Simulation summary

Q: What does rVV10 give for a two-dimensional structure of Li2TeCl6 (#162) (2 layers)?
A: The cleavage energy is 0.2 J m-2.

Task: estimate the DFT (PBEsol) result for Pb at the Al position (site 3 of 4) in GaAl2N2P (#156) (1 in 16).
Answer: average DOS within approximately ±0.4 eV of the Fermi level 0.116 states/eV per atom